Relaxed structures from a DFT study of interstitial Mg at the threading mixed (a+c) dislocation in AlN (P63mc)

They can include metastable forms and reference structures, such as a clean host or a free molecule. Learned potentials proposed many of the starting structures, and made any amorphous part.

The defect in the dipole's cell (Al336MgN336, charge +1, net moment 1 μB), relaxed in r2SCAN:
673
Lattice="18.421 -18.8895 1.8583 18.7425 18.8895 -2.6399 0 0 9.9566" pbc="T T T"
N 13.58 11.774 -1.683
N 22.903 11.66 -1.537
Al 27.478 7.253 -1.41
N 16.734 11.732 -1.438
N 19.847 11.697 -1.404
Al 25.935 9.867 -1.269
N 21.583 14.379 -1.257
N 18.517 14.418 -1.195
N 15.411 14.475 -1.224
Al 24.43 7.216 -1.08
Al 13.513 9.924 -1.138
Al 26.063 4.588 -1.046
Al 15.115 7.198 -0.991
Al 22.877 9.878 -0.994
Al 24.466 12.529 -1.012
Al 18.261 7.213 -0.877
Al 21.365 7.206 -0.907
Al 16.668 9.911 -0.92
Al 19.794 9.895 -0.877
Al 15.179 12.633 -0.867
N 20.411 17.103 -0.941
N 17.332 17.156 -0.9
Al 16.832 4.516 -0.797
Al 19.953 4.522 -0.771
Al 23.028 4.529 -0.846
Al 18.322 12.597 -0.758
Al 21.419 12.573 -0.803
Al 24.83 1.867 -0.687
Al 27.883 2.03 -0.747
Al 34.526 1.003 -0.588
Al 31.45 1.199 -0.585
Al 18.671 1.823 -0.586
Al 21.755 1.826 -0.613
Al 29.574 -0.482 -0.518
Al 17.016 15.33 -0.517
Al 20.105 15.288 -0.539
Al 26.594 -0.762 -0.429
N 31.837 4.646 -0.314
Al 18.93 18.013 -0.231
Al 9.444 0.457 -0.068
Al 33.402 3.694 -0.071
N 7.093 4.412 -0.01
Al 28.595 -3.473 0.137
Al 6.56 0.783 0.065
Al 3.508 0.873 0.082
Al 13.174 -3.678 0.23
N 28.976 4.646 0.337
N 8.828 7.087 0.301
Al 5.43 3.538 0.397
N 30.481 -4.256 0.464
N 10.376 4.267 0.482
N 27.432 7.258 0.466
N 10.392 9.886 0.451
Al 30.397 -6.213 0.621
N 8.724 -4.661 0.634
Al 8.621 3.433 0.606
N 25.895 9.889 0.615
Al 11.765 -6.365 0.705
Al 7.187 6.2 0.702
N 11.964 7.11 0.658
N 7.176 -7.269 0.793
Al 30.535 3.87 0.761
N 26.051 4.563 0.835
N 24.412 7.216 0.806
N 13.535 9.913 0.78
Al 29.009 6.418 0.884
N 15.131 7.185 0.921
N 22.852 9.893 0.898
N 24.415 12.567 0.875
Al 10.255 -9.011 0.975
Al 10.276 -3.861 0.998
N 32.674 -1.569 0.997
N 13.676 4.412 0.965
N 23.036 4.518 1.046
Al 10.36 6.118 1.045
N 18.271 7.209 1.026
N 21.364 7.205 0.988
Al 27.468 9.019 1.038
N 16.673 9.921 0.988
N 19.784 9.906 1.022
N 15.17 12.651 1.04
Al 32.297 -3.42 1.127
N 27.939 1.953 1.129
N 16.853 4.496 1.11
N 19.969 4.51 1.129
N 18.299 12.62 1.145
N 21.381 12.601 1.093
Al 8.747 -6.406 1.204
N 5.833 -4.572 1.175
N 24.848 1.848 1.214
Al 11.935 8.96 1.202
N 29.563 -0.529 1.346
N 34.506 1.044 1.316
N 31.436 1.366 1.288
N 12.499 1.615 1.327
N 15.6 1.766 1.31
N 18.692 1.806 1.316
N 21.775 1.811 1.287
Al 25.977 6.355 1.307
N 26.551 -0.762 1.444
Al 27.608 3.745 1.398
Al 13.556 6.256 1.423
Al 24.408 8.992 1.374
Al 13.547 11.726 1.401
N 20.044 15.326 1.359
N 16.952 15.359 1.38
N 7.801 -1.964 1.504
N 20.492 -0.899 1.515
N 23.551 -0.882 1.489
Al 12.156 3.442 1.54
Al 22.922 6.315 1.545
Al 15.087 9.008 1.477
N 4.74 -1.831 1.621
N 11.316 -1.331 1.63
N 14.343 -0.991 1.629
N 17.421 -0.913 1.558
Al 24.597 3.651 1.638
Al 16.716 6.313 1.604
Al 19.837 6.315 1.638
Al 18.228 9.011 1.599
Al 21.335 8.993 1.563
Al 16.71 11.717 1.64
Al 22.917 11.656 1.553
N 22.318 -14.39 1.719
N 19.2 -14.338 1.739
Al 7.393 -3.744 1.735
N 19.209 -3.61 1.737
N 22.272 -3.609 1.7
N 25.3 -3.563 1.704
Al 34.294 -0.796 1.678
Al 15.317 3.585 1.717
Al 21.538 3.619 1.748
Al 19.841 11.685 1.675
N 18.878 18.056 1.665
Al 31.329 -0.54 1.801
N 9.415 0.489 1.794
Al 18.444 3.617 1.773
N 33.373 3.781 1.798
Al 21.565 14.358 1.826
Al 15.306 14.45 1.769
N 16.132 -14.28 1.896
N 20.92 -11.69 1.872
N 24.067 -11.747 1.928
N 22.533 -9.027 1.922
N 17.828 -6.309 1.95
N 20.917 -6.318 1.859
N 24.037 -6.321 1.89
N 16.157 -3.631 1.854
Al 23.348 0.934 1.923
Al 26.434 1.046 1.882
Al 29.585 1.37 1.935
Al 18.482 14.389 1.871
Al 18.86 -17.972 1.98
N 17.82 -11.651 1.971
N 25.67 -9.056 2.041
N 19.415 -8.996 1.95
N 27.169 -6.335 2.027
Al 4.412 -3.639 1.998
N 28.319 -3.406 2.009
Al 28.151 -1.497 2.039
N 6.566 0.823 1.954
Al 14.122 0.838 2.007
N 3.52 0.901 1.979
Al 17.186 0.902 1.984
Al 20.265 0.914 1.963
N 16.33 -8.984 2.124
N 13.146 -3.756 2.096
Al 33.043 1.997 2.087
Al 20.388 17.076 2.133
Al 20.731 -15.295 2.228
N 14.752 -11.619 2.243
N 14.77 -6.341 2.177
Al 18.991 -1.798 2.195
Al 22.054 -1.793 2.158
Al 25.116 -1.743 2.154
Al 11.174 0.526 2.177
Al 17.318 17.121 2.168
Al 17.662 -15.252 2.314
Al 26.796 -4.525 2.315
Al 15.933 -1.821 2.275
Al 9.487 -1.479 2.337
Al 6.354 -1.012 2.29
N 5.45 3.574 2.304
Al 22.463 -12.622 2.427
N 13.261 -8.974 2.442
Al 17.716 -4.506 2.442
Al 20.764 -4.508 2.358
Al 23.82 -4.498 2.368
Al 12.894 -1.966 2.392
Al 3.261 -0.92 2.359
Al 19.365 -12.581 2.455
Al 20.968 -9.907 2.505
Al 24.083 -9.948 2.548
Al 19.386 -7.204 2.513
Al 22.478 -7.221 2.475
N 30.419 -6.289 2.506
N 8.637 3.442 2.498
N 30.409 3.724 2.535
Al 16.309 -12.54 2.644
Al 17.889 -9.882 2.614
Al 25.601 -7.241 2.579
N 11.713 -6.341 2.583
Al 14.708 -4.55 2.646
N 7.214 6.221 2.611
N 11.719 -11.598 2.66
Al 27.23 -9.969 2.743
Al 16.334 -7.204 2.684
Al 8.197 1.599 2.657
Al 5.118 1.746 2.669
Al 2.038 1.804 2.682
N 10.146 -3.656 2.77
Al 31.966 4.628 2.806
N 28.95 6.386 2.759
Al 14.831 -9.856 2.873
N 10.204 -8.993 2.854
Al 28.764 -7.174 2.862
Al 30.547 -4.443 2.853
N 27.421 8.993 2.92
Al 13.283 -12.49 3.028
Al 13.292 -7.205 3.005
N 32.21 -3.482 3.047
N 10.415 6.125 2.968
N 8.69 -6.357 3.082
Al 11.702 -4.551 3.1
Al 7.097 4.374 3.054
N 11.964 8.968 3.12
N 25.929 6.316 3.194
Al 11.785 -9.848 3.262
N 27.523 3.662 3.265
N 13.583 6.248 3.332
N 24.373 8.971 3.262
N 13.529 11.827 3.297
Al 10.262 -7.242 3.448
N 12.14 3.453 3.433
Al 29.057 4.652 3.422
N 22.887 6.287 3.439
Al 8.798 7.078 3.364
N 15.093 9.03 3.386
N 22.902 11.659 3.441
N 24.545 3.604 3.529
N 16.71 6.306 3.508
N 19.815 6.299 3.538
N 18.223 9.017 3.501
N 21.317 8.986 3.459
Al 10.351 9.89 3.523
N 16.711 11.756 3.549
N 7.289 -3.659 3.599
N 34.249 -0.775 3.564
N 15.298 3.566 3.623
N 21.498 3.587 3.647
Al 10.417 4.296 3.567
Al 27.473 7.257 3.565
N 19.843 11.698 3.574
N 31.331 -0.581 3.659
N 18.414 3.593 3.677
Al 11.945 7.127 3.718
Al 25.933 9.868 3.709
N 21.587 14.377 3.718
N 15.387 14.545 3.716
Al 8.841 -4.62 3.753
N 23.32 0.895 3.828
N 26.423 0.991 3.791
N 29.546 1.263 3.822
Al 13.492 9.953 3.845
N 18.528 14.416 3.772
N 18.863 -17.944 3.879
Al 7.222 -7.25 3.891
N 4.339 -3.592 3.888
Al 28.298 -3.418 3.935
N 28.14 -1.553 3.904
N 14.097 0.804 3.901
N 17.155 0.869 3.883
N 20.231 0.881 3.865
Al 26.06 4.585 3.929
Al 24.429 7.216 3.897
N 33.006 2.035 3.973
Al 13.652 4.457 4.026
Al 15.109 7.209 3.986
Al 22.875 9.877 3.985
Al 24.466 12.529 3.966
N 20.42 17.103 4.034
N 20.743 -15.268 4.13
N 18.957 -1.831 4.094
N 22.033 -1.824 4.061
N 25.12 -1.782 4.064
Al 32.672 -1.704 4.065
N 11.155 0.557 4.052
Al 23.026 4.53 4.134
Al 18.257 7.218 4.101
Al 21.364 7.207 4.071
Al 16.656 9.926 4.058
Al 19.791 9.896 4.101
Al 15.149 12.686 4.105
N 17.359 17.168 4.075
N 17.66 -15.223 4.208
N 26.853 -4.495 4.247
N 15.895 -1.86 4.171
N 9.432 -1.377 4.238
N 6.294 -0.957 4.191
Al 27.924 2.017 4.232
Al 16.83 4.52 4.181
Al 19.951 4.524 4.208
Al 18.319 12.6 4.221
Al 21.418 12.573 4.174
N 22.474 -12.598 4.329
Al 5.845 -4.593 4.274
N 17.676 -4.534 4.334
N 20.741 -4.53 4.258
N 23.828 -4.518 4.276
N 12.876 -2.021 4.27
N 3.203 -0.872 4.257
Al 24.832 1.872 4.304
N 19.361 -12.562 4.351
N 20.961 -9.9 4.404
N 19.361 -7.213 4.408
N 22.468 -7.227 4.377
Al 29.597 -0.587 4.389
Al 34.499 0.973 4.374
Al 31.392 1.198 4.364
Al 12.501 1.683 4.398
Al 15.584 1.798 4.385
Al 18.67 1.825 4.394
Al 21.755 1.828 4.367
Al 17.065 15.343 4.449
Al 20.117 15.289 4.437
N 16.291 -12.515 4.529
N 17.866 -9.875 4.505
N 24.095 -9.935 4.455
N 25.614 -7.227 4.488
N 14.647 -4.586 4.529
N 8.146 1.663 4.547
Al 17.384 -17.034 4.607
N 16.291 -7.216 4.572
N 29.828 -4.319 4.569
Al 7.748 -2.039 4.604
Al 17.407 -0.888 4.638
Al 20.477 -0.881 4.595
Al 23.545 -0.866 4.572
Al 26.597 -0.761 4.558
N 1.989 1.846 4.58
N 5.074 1.793 4.567
N 27.254 -9.972 4.659
Al 4.71 -1.863 4.699
Al 11.29 -1.207 4.726
Al 14.331 -0.947 4.706
N 31.924 4.735 4.66
Al 18.95 18.018 4.75
Al 19.243 -14.371 4.822
Al 22.342 -14.418 4.794
N 14.794 -9.858 4.757
N 28.759 -7.171 4.767
Al 19.2 -3.592 4.82
Al 22.264 -3.592 4.789
Al 25.348 -3.562 4.826
N 13.244 -12.492 4.903
N 13.234 -7.233 4.888
Al 20.909 -6.306 4.936
Al 16.159 -3.603 4.94
Al 9.444 0.458 4.911
Al 33.42 3.698 4.899
Al 16.21 -14.309 4.991
Al 24.065 -11.755 4.999
Al 20.938 -11.701 4.951
Al 19.429 -8.991 5.032
Al 22.528 -9.023 4.998
Al 17.835 -6.293 5.034
Al 24.011 -6.312 4.957
N 11.617 -4.63 4.968
Al 6.559 0.783 5.043
N 7.094 4.413 4.969
Al 17.864 -11.659 5.059
N 11.738 -9.87 5.142
Al 25.655 -9.042 5.112
Al 27.133 -6.232 5.113
Al 3.504 0.872 5.059
Al 16.364 -8.974 5.212
Al 13.174 -3.677 5.208
Al 14.822 -11.62 5.33
N 10.204 -7.273 5.327
Al 14.793 -6.316 5.271
N 28.943 4.713 5.284
N 8.83 7.093 5.282
Al 5.431 3.539 5.375
N 27.42 7.279 5.446
N 10.396 9.897 5.438
Al 13.309 -8.976 5.537
Al 30.261 -6.166 5.496
N 10.377 4.269 5.461
N 8.724 -4.661 5.612
Al 8.622 3.434 5.585
Al 30.553 4.082 5.623
N 11.966 7.114 5.635
N 25.891 9.896 5.593
Al 11.764 -6.365 5.683
Al 7.19 6.204 5.681
Al 11.783 -11.61 5.758
N 7.175 -7.269 5.771
N 26.046 4.569 5.81
N 24.409 7.218 5.784
N 13.536 9.929 5.757
N 13.677 4.413 5.943
Al 28.997 6.464 5.86
N 15.131 7.19 5.898
N 22.851 9.893 5.876
N 24.414 12.569 5.853
Al 10.252 -9.009 5.951
Al 10.275 -3.861 5.975
Al 29.963 -3.166 5.976
N 32.757 -1.505 5.987
N 23.043 4.512 6.026
Al 10.362 6.122 6.023
N 18.27 7.21 6.004
N 21.364 7.203 5.966
Al 27.463 9.034 6.019
N 16.672 9.926 5.964
N 19.784 9.906 6
N 15.18 12.698 6.015
N 29.755 -1.276 6.135
N 28.044 1.972 6.13
N 16.854 4.497 6.088
N 19.973 4.508 6.107
N 18.306 12.625 6.124
N 21.383 12.601 6.07
Al 8.745 -6.406 6.181
N 5.835 -4.572 6.153
N 24.899 1.83 6.202
Al 11.94 8.967 6.177
N 34.525 1.059 6.276
N 31.372 1.281 6.274
N 12.501 1.615 6.305
N 15.604 1.767 6.288
N 18.7 1.805 6.295
N 21.794 1.806 6.268
Al 25.972 6.361 6.285
Al 13.529 11.765 6.341
N 20.067 15.33 6.335
Al 27.607 3.769 6.355
Al 13.557 6.258 6.4
Al 24.406 8.994 6.352
N 17.024 15.374 6.351
N 17.329 -16.997 6.501
Al 32.612 -3.258 6.497
N 7.802 -1.964 6.481
N 17.429 -0.913 6.537
N 20.512 -0.901 6.495
N 23.6 -0.892 6.47
N 26.706 -0.829 6.461
Al 12.158 3.443 6.519
Al 22.923 6.311 6.523
Al 15.086 9.014 6.452
Al 21.335 8.991 6.542
Al 22.918 11.656 6.531
N 4.743 -1.831 6.598
N 11.318 -1.329 6.608
N 14.347 -0.99 6.607
Al 24.608 3.64 6.617
Al 16.716 6.314 6.581
Al 19.838 6.314 6.616
Al 18.228 9.012 6.576
Al 16.711 11.72 6.609
N 18.895 18.063 6.646
N 22.319 -14.389 6.698
N 19.203 -14.34 6.717
Al 7.394 -3.744 6.713
N 19.227 -3.608 6.717
N 22.321 -3.609 6.689
N 25.476 -3.594 6.743
Al 34.352 -0.753 6.667
Al 15.319 3.586 6.695
Al 21.544 3.616 6.726
Al 19.844 11.684 6.654
N 20.925 -6.315 6.836
N 16.164 -3.629 6.832
Al 31.305 -0.558 6.78
N 9.416 0.49 6.773
Al 26.527 1.018 6.848
Al 18.447 3.617 6.751
N 33.362 3.751 6.769
Al 21.578 14.357 6.806
Al 15.446 14.45 6.85
N 16.15 -14.276 6.876
N 20.924 -11.689 6.851
N 24.071 -11.742 6.908
N 19.42 -8.993 6.929
N 22.536 -9.022 6.902
N 17.834 -6.305 6.928
N 24.046 -6.324 6.862
N 6.567 0.824 6.932
Al 20.277 0.912 6.942
Al 23.379 0.926 6.901
Al 18.522 14.39 6.86
Al 18.85 -17.977 6.955
N 17.829 -11.647 6.95
N 25.681 -9.041 7.021
N 27.198 -6.278 7.039
Al 4.415 -3.639 6.975
Al 14.125 0.839 6.985
N 3.523 0.902 6.957
Al 17.192 0.903 6.962
Al 33.042 1.959 7.035
N 16.34 -8.973 7.101
N 13.149 -3.754 7.073
Al 22.086 -1.793 7.14
Al 25.185 -1.758 7.129
Al 29.759 1.929 7.077
Al 20.399 17.077 7.115
Al 20.732 -15.296 7.206
N 14.779 -11.589 7.214
N 14.774 -6.337 7.155
N 28.692 -3.561 7.199
Al 19.004 -1.797 7.173
Al 28.231 -1.734 7.203
Al 11.175 0.527 7.155
Al 17.338 17.132 7.155
Al 17.666 -15.26 7.29
Al 20.792 -4.505 7.335
Al 23.91 -4.501 7.336
Al 15.938 -1.819 7.253
Al 9.49 -1.48 7.315
Al 6.357 -1.012 7.268
Al 3.268 -0.919 7.336
N 5.451 3.576 7.282
Al 19.369 -12.582 7.433
Al 22.466 -12.62 7.405
N 13.267 -8.966 7.42
N 30.423 -6.223 7.412
Al 17.727 -4.503 7.419
Al 12.897 -1.964 7.37
N 30.39 3.708 7.387
Al 20.972 -9.905 7.484
Al 24.091 -9.938 7.525
Al 19.393 -7.199 7.49
Al 22.489 -7.214 7.454
Al 25.626 -7.211 7.542
Al 27.123 -4.467 7.528
N 8.638 3.443 7.476
Al 16.318 -12.536 7.619
N 11.729 -11.582 7.641
Al 17.894 -9.878 7.591
N 11.714 -6.337 7.561
Al 14.713 -4.547 7.624
Al 8.198 1.599 7.635
Al 5.12 1.747 7.647
N 7.217 6.224 7.59
Al 27.236 -9.957 7.725
Al 16.339 -7.197 7.662
N 10.147 -3.653 7.747
Al 2.043 1.806 7.66
N 28.958 6.37 7.74
N 10.203 -8.987 7.832
Al 28.822 -7.135 7.819
Al 31.973 4.586 7.785
Al 14.843 -9.838 7.851
N 10.417 6.125 7.945
N 27.424 8.99 7.9
Al 13.319 -12.43 8.009
Al 13.295 -7.199 7.983
Al 7.098 4.375 8.032
N 8.69 -6.354 8.06
Al 11.704 -4.547 8.077
N 11.978 8.957 8.096
Al 11.788 -9.832 8.238
N 27.534 3.676 8.23
N 25.931 6.316 8.17
N 24.375 8.972 8.24
Mg 30.631 -4.345 8.319
N 32.469 -3.307 8.313
N 13.586 6.243 8.311
Al 8.802 7.08 8.341
Al 10.263 -7.237 8.426
N 12.14 3.452 8.411
Al 29.07 4.653 8.437
N 22.89 6.286 8.417
N 15.109 9.011 8.363
N 21.32 8.985 8.437
N 24.551 3.604 8.506
Al 10.416 4.295 8.544
N 16.715 6.3 8.486
N 19.818 6.296 8.516
N 18.231 9.009 8.478
Al 10.378 9.893 8.494
N 7.292 -3.658 8.577
N 34.294 -0.715 8.556
N 15.299 3.564 8.601
N 21.501 3.585 8.624
Al 8.844 -4.617 8.731
N 31.295 -0.549 8.651
N 26.426 0.979 8.741
N 18.416 3.591 8.655
Al 11.948 7.12 8.696
N 20.232 0.878 8.842
N 23.32 0.89 8.801
N 29.573 1.364 8.827
N 18.868 -17.94 8.856
Al 7.221 -7.245 8.87
N 4.346 -3.591 8.866
N 14.097 0.802 8.88
N 17.156 0.868 8.861
N 33.028 2.036 8.921
N 22.04 -1.827 9.038
N 25.13 -1.786 9.024
N 11.155 0.556 9.03
Al 13.653 4.454 9.004
N 20.743 -15.267 9.108
N 15.896 -1.861 9.148
N 18.959 -1.833 9.071
N 28.213 -1.642 9.099
Al 32.717 -1.589 9.071
N 17.661 -15.221 9.185
N 20.754 -4.532 9.232
N 23.872 -4.527 9.234
N 12.877 -2.022 9.248
N 9.433 -1.378 9.216
N 6.297 -0.956 9.17
N 3.209 -0.87 9.236
N 19.36 -12.562 9.329
N 22.474 -12.597 9.307
Al 5.849 -4.592 9.253
N 17.68 -4.536 9.312
N 20.962 -9.898 9.383
N 24.098 -9.934 9.431
N 19.363 -7.213 9.386
N 22.478 -7.224 9.358
Al 12.501 1.682 9.376
Al 15.584 1.797 9.363
N 16.283 -12.525 9.507
N 17.864 -9.879 9.483
N 25.631 -7.227 9.455
N 14.648 -4.587 9.507
N 27.067 -4.47 9.468
Al 23.551 -0.869 9.547
N 8.147 1.663 9.525
N 5.077 1.794 9.546
Al 17.393 -17.027 9.585
N 27.265 -9.961 9.642
N 16.29 -7.22 9.551
Al 7.749 -2.039 9.582
Al 17.408 -0.89 9.615
Al 20.48 -0.884 9.572
N 1.996 1.849 9.558
N 14.789 -9.871 9.738
Al 4.715 -1.862 9.678
Al 11.291 -1.207 9.704
Al 14.332 -0.948 9.684
Al 19.243 -14.369 9.8
Al 22.342 -14.417 9.772
N 28.85 -7.141 9.751
Al 19.207 -3.594 9.795
Al 22.285 -3.598 9.753
Al 25.38 -3.555 9.776
N 13.234 -12.526 9.889
Al 20.937 -11.701 9.929
N 13.234 -7.235 9.866
Al 20.913 -6.306 9.914
Al 24.027 -6.312 9.935
N 11.617 -4.63 9.945
Al 16.161 -3.604 9.918
Al 16.2 -14.322 9.965
Al 24.065 -11.755 9.976
Al 17.859 -11.664 10.036
Al 19.428 -8.993 10.01
Al 22.529 -9.022 9.975
Al 17.836 -6.296 10.012
N 11.738 -9.876 10.119
Al 25.657 -9.045 10.087
Al 27.175 -6.308 10.089
Al 16.361 -8.98 10.192
Al 14.816 -11.636 10.318
N 10.205 -7.276 10.305
Al 14.793 -6.318 10.25
Al 13.308 -8.979 10.517
Al 11.785 -11.613 10.742
N 17.346 -16.982 11.482
